DFT results

We ran r²SCAN+rVV10 on the Cl-capped Si(100)-(2×1) dimer surface, one Cl per dimer atom, after F substitution of 3.4 Cl per square nanometre (surface area of 1.18 nm² per cell) and found that its back-bond scission count per cell is 0.0. When a rearranged form of amorphous Al2O3 with F, after adsorbing 7.2 HF per nm² (1.11 nm² cell) is calculated with r²SCAN+rVV10 (remark: a rebuilt layer, which a real surface needn't reach; one patch of a glass that a learned potential made), the back-bond scission count per cell is 9. We ran r²SCAN+rVV10 on initially clean Al(110) after adsorption of 6.7 F atoms per nm² (surface area of 0.90 nm² per cell) (remark: a rebuilt layer, which a real surface needn't reach) and found that its back-bond scission count per cell is 6. When initially bare amorphous HfO2, after adsorbing 10.0 HF per nm² (1.20 nm² cell) is calculated with r²SCAN+rVV10 (remark: a rebuilt layer, which a real surface needn't reach; one patch of a glass that a learned potential made), the back-bond scission count per cell is 7. When initially clean Ru(10-10) after adsorption of 8.7 O atoms per nm² (surface area of 0.92 nm² per cell) is calculated with r²SCAN+rVV10 (remark: r2SCAN+rVV10's magnetism here may be an artefact), the back-bond scission count per cell is 0.0. We ran r²SCAN+rVV10 on AlN(10-10), with one NH2 on each top Al and one H on each top N, after adsorbing 2.2 HCl per nm² (surface area of 0.93 nm² per cell) and found that its back-bond scission count per cell is 0.0. We ran r²SCAN+rVV10 on initially clean Pt(111) after adsorption of 15.0 H atoms per nm² (surface area of 0.80 nm² per cell) (remark: a rebuilt layer, which a real surface needn't reach; r2SCAN+rVV10's magnetism here may be an artefact) and found that its back-bond scission count per cell is 12. We ran r²SCAN+rVV10 on a rearranged form of bare β-Si3N4(0001), after replacing 1.3 N per nm² by 3 F each (1.50 nm² cell) (remark: a rebuilt layer, which a real surface needn't reach) and found that its back-bond scission count per cell is 3.